First-principles data

Within r2SCAN + Landauer transport, interstitial O at the asymmetric 33.6° grain boundary (-2 -13 5)/(-3 -3 2) (Σ33) in bcc Mo (site ranked 2 of 90 from the most stable by a learned potential, 0.72 solute atoms per nm²) (remark: this method missed its lab check on pure metals' clean boundaries) is found to have a specific resistance added to the clean boundary's of 0.050 fΩ m², a specific resistance of 0.889 fΩ m², a mean electron reflection probability (incident from the (-2 -13 5) grain) of 52.2 %, a mean electron reflection probability (incident from the (-3 -3 2) grain) of 51.6 % and a Landauer conductance per area of 0.5841 ×10¹⁵ S/m².
Within HSE06-D3(BJ)//r2SCAN+rVV10, the etch step (*O)2SiF2 + HF(g) → (*O)SiF3 + *OH (HF breaking the Si-O back bond) on (0001)-oriented α-quartz (SiO2) with surface fluorine at an areal density of 9.7 atoms/nm² (1.44 nm² slab model) (remark: r2SCAN+rVV10 missed its lab check on barriers) is found to have an activation barrier (from the adsorbed state) of 1.23 eV, a transition-state energy (relative to the separated reactants) of 1.00 eV and a reverse barrier of 0.97 eV.